Computed values

PBEsol ΔSCF on r2SCAN+rVV10 geometries predicts that a C atom (in C2H6Si; bonded to 3 H and Si; C-Si 1.88 Å) of the adsorbed product of the step O-H* + O-SiMe2(NMe2)* → (O)2SiMe2* + HNMe2 (earlier: SiMe2(NMe2)2 binds at O-H and loses NMe2 as HNMe2) on amorphous InGaZnO₄ with 6.9 OH groups/nm² (surface coverage 0.86 nm⁻²) (remark: its lab check passed, but had no case like this; one small patch, and a learned potential made the glass; the surface is metastable, as it has a lower form; the product may have lower forms) has an EB(C 1s) (adsorbate-free surface E_vac = 0, calibrated to one experimental line) of 288.74 eV.
r²SCAN gives the CsCl-type RuAl(110) / 7.9 S atoms per nm² / CsCl-type RuAl(110) junction (listed from the bottom up, close-packed rows parallel) (remark: an idealized interface) a net Bader charge of the S normalized to interface area of -6.4 e/nm².